{"compound": "BaPbTa₂O₆", "space_group": "P4/mmm", "method": "r2SCAN meta-GGA", "enthalpy of formation [eV/atom]": -2.70}
{"compound": "HfRh", "space_group": "P4/mmm", "method": "DFT (PBEsol)", "enthalpy of formation [eV/atom]": -0.85, "experimental value": "HfRh (phase not stated): formation enthalpy -191.6 kJ/mol (calorimeter at 1400 K, high-temperature mixing calorimetry)"}
{"compound": "MgZn₃S₄", "space_group": "R3m", "method": "HSE06 hybrid DFT", "enthalpy of formation [eV/atom]": -1.09}
{"compound": "CrAu₅", "space_group": "C2/m", "method": "LAK", "remark": "doubtful: it includes the strain energy of another functional's geometry", "enthalpy of formation [eV/atom]": 0.03}
{"compound": "La₄Ni₆Rh₂SiGe₇", "space_group": "I4̄2m", "method": "SevenNet-0 (machine-learned potential)", "enthalpy of formation [eV/atom]": -0.79}
{"compound": "NiFe₃O₆", "space_group": "Cmmm", "method": "HSE06 hybrid DFT", "remark": "not the ground state; doubtful: it includes the strain energy of another functional's geometry", "enthalpy of formation [eV/atom]": -1.19}
{"compound": "Ir₂Co₂PtAl₅", "space_group": "C2/m", "method": "r2SCAN meta-GGA", "remark": "doubtful: it includes the strain energy of another functional's geometry", "enthalpy of formation [eV/atom]": -0.83}
{"compound": "GdCoC₂", "space_group": "Cc", "method": "HSE06 hybrid DFT", "enthalpy of formation [eV/atom]": -0.25}
{"compound": "Ga₅N₃Se₃", "space_group": "Pmm2", "method": "DFT (PBEsol)", "enthalpy of formation [eV/atom]": -0.42}
{"compound": "ScNbZr₆", "space_group": "P6̄m2", "method": "DFT (PBEsol)", "enthalpy of formation [eV/atom]": 0.06}
{"compound": "Pd5PbP", "space_group": "P4/mmm", "method": "TM", "remark": "doubtful: it includes the strain energy of another functional's geometry", "enthalpy of formation [eV/atom]": -0.43}
{"compound": "Pb₃GeSn₂", "space_group": "P3m1", "method": "r2SCAN meta-GGA", "enthalpy of formation [eV/atom]": 0.18}